Calculated properties

Calculations on Ag2CuSnSe4(100) surface in I-42m (5.7 Å film) with DFT-PBEsol yield a density of states within about 0.2 eV of the Fermi energy of 0.571 states/eV per atom.

With DFT-r2SCAN, we obtain for a (010) film of TaW2Mo (about 11 Å thick (on the ordered crystal's own axes), with Nb for the outermost Mo) a density of states within about 0.2 eV of the Fermi energy of 0.636 states/eV per atom.

With DFT-PBEsol, we obtain for HfPd2Au(110) surface in P4/mmm (12.1 Å film) a density of states within about 0.2 eV of the Fermi energy of 0.405 states/eV per atom.

Calculations on UCoAl(10-10) surface in P-62m (22.3 Å film) with DFT-PBEsol (remark: doubtful) yield a density of states within about 0.2 eV of the Fermi energy of 1.540 states/eV per atom and a largest single-site spin moment (m_max) of 1.638 Bohr magnetons.

With HISS, we obtain for the (010) surface of SrCa2In2Ge in Cmcm (5.8 Å film) a density of states within about 0.2 eV of the Fermi energy of 0.362 states/eV per atom.

Calculations on Ba2AuCu(110) surface in Fm-3m (8.2 Å film) with DFT-PBEsol (remark: doubtful) yield a density of states within about 0.2 eV of the Fermi energy of 0.997 states/eV per atom.

With vdW-DF, we obtain for a (110) film of MoIr (about 10 Å thick ({100} on the underlying cubic axes)) a density of states within about 0.2 eV of the Fermi energy of 0.991 states/eV per atom.

Calculations on a slab cut parallel to the (10-10) plane of Hf2AlB6 (about 9 Å thick ({11-20} on the underlying hexagonal axes), with Nb for the outermost Hf) with HSEsol+SOC yield a density of states within about 0.2 eV of the Fermi energy of 0.251 states/eV per atom.

Calculations on ordered HfSb0.5As0.25P0.25 in P-3m1 with r²SCAN+D3(BJ)-ATM yield a density of states within about 0.2 eV of the Fermi energy of 0.211 states/eV per atom.

Calculations on a slab cut parallel to the (100) plane of MgHfBi (about 11 Å thick ({110} on the underlying tetragonal axes), with Al for the outermost Mg) with optPBE-vdW yield a density of states within about 0.2 eV of the Fermi energy of 0.477 states/eV per atom.

With DFT-PBEsol, we obtain for YNbN2(100) surface in Pnma (5.6 Å film) a density of states within about 0.2 eV of the Fermi energy of 0.231 states/eV per atom.

With DFT-r2SCAN, we obtain for the (010) surface of Zr3MoC2N2 in Cm (4.8 Å film) a density of states within about 0.2 eV of the Fermi energy of 0.408 states/eV per atom.

Calculations on Sc2MoMn(110) surface in P4mm (8.5 Å film) with DFT-PBEsol yield a density of states within about 0.2 eV of the Fermi energy of 0.988 states/eV per atom.

With DFT-r2SCAN, we obtain for Sr4SnP in P4/mmm a density of states within about 0.2 eV of the Fermi energy of 0.410 states/eV per atom.

With r²SCAN+SOC, we obtain for AlB2-type zirconium diboride(10-11) surface (12.9 Å film) a density of states within about 0.2 eV of the Fermi energy of 0.204 states/eV per atom.

With DFT-HSE06, we obtain for La3FeC3(001) surface in Cmcm (5.4 Å film) a density of states within about 0.2 eV of the Fermi energy of 0.224 states/eV per atom, a spin polarization near EF of 39.98 % and a largest single-site spin moment (m_max) of 1.836 Bohr magnetons.

With DFT-PBEsol, we obtain for MnCo4Ga5 in P4/mmm a density of states within about 0.2 eV of the Fermi energy of 0.474 states/eV per atom, a spin polarization near EF of 1.52 %, a Hill-averaged shear modulus GH of 81.04 GPa, a polycrystalline Young's modulus (Hill) of 211.6 GPa, an elastic modulus C11 of 282.2 GPa and an elastic modulus C12 of 121.9 GPa.

Calculations on L10 CoNi(110) surface (8.6 Å film) with DFT (LDA) yield a density of states within about 0.2 eV of the Fermi energy of 1.411 states/eV per atom, a spin polarization near EF of -77.03 % and a largest single-site spin moment (m_max) of 1.807 Bohr magnetons.

Calculations on Sc3GeTe2(010) surface in Fddd (8.5 Å film) with DFT (LDA) yield a density of states within about 0.2 eV of the Fermi energy of 0.419 states/eV per atom.

Calculations on Ni2Cu7(10-10) surface in P-31m (3.7 Å film) with DFT-PBEsol yield a density of states within about 0.2 eV of the Fermi energy of 0.577 states/eV per atom, a spin polarization near EF of -31.39 % and a largest single-site spin moment (m_max) of 0.488 Bohr magnetons.

With DFT-r2SCAN, we obtain for Sc2ZnGa(110) surface in Fm-3m (4.7 Å film) (remark: doubtful) a density of states within about 0.2 eV of the Fermi energy of 1.039 states/eV per atom.

With DFT-r2SCAN, we obtain for the (010) surface of Zr3C2O in C2/m (4.9 Å film) a density of states within about 0.2 eV of the Fermi energy of 0.284 states/eV per atom.

With HISS, we obtain for Pt2Sn3(10-11) surface in R-3c (11.1 Å film) (remark: doubtful) a density of states within about 0.2 eV of the Fermi energy of 0.398 states/eV per atom.

With optPBE-vdW, we obtain for Mg2PtAl(0001) surface in P6_3/mmc (12.9 Å film) a density of states within about 0.2 eV of the Fermi energy of 0.307 states/eV per atom.

Calculations on Hf2Au3Cu(110) surface in P4mm (4.9 Å film) with r²SCAN+rVV10 (remark: doubtful) yield a density of states within about 0.2 eV of the Fermi energy of 0.299 states/eV per atom.

Calculations on ordered Hf1.5Zr0.5BiAs(11-20) surface in P3m1 (9.8 Å film) with HISS yield a density of states within about 0.2 eV of the Fermi energy of 0.295 states/eV per atom.

With DFT-HSE06, we obtain for a slab cut parallel to the (001) plane of Au3Cu2 (about 13 Å thick ({111} on the underlying tetragonal axes), with Pd for the outermost Au) a density of states within about 0.2 eV of the Fermi energy of 0.229 states/eV per atom.

With SOGGA, we obtain for Ba2AuSe(100) surface in Pmmn (9.1 Å film) a density of states within about 0.2 eV of the Fermi energy of 0.594 states/eV per atom.

Calculations on ScNb2Si2 in P4/mbm with r²SCAN+D3(BJ)-ATM yield a density of states within about 0.2 eV of the Fermi energy of 0.415 states/eV per atom.

With vdW-DF3-opt2, we obtain for PtCu2(001) surface in I4_1/amd (22.3 Å film) a density of states within about 0.2 eV of the Fermi energy of 0.492 states/eV per atom.

Calculations on Ni3Cu2Al(0001) surface in P-3m1 (18.5 Å film) with DFT-r2SCAN yield a density of states within about 0.2 eV of the Fermi energy of 0.829 states/eV per atom.

With mBEEF, we obtain for ordered Ba0.5Sr0.5Al(100) surface in Cmcm (9.0 Å film) a density of states within about 0.2 eV of the Fermi energy of 1.074 states/eV per atom.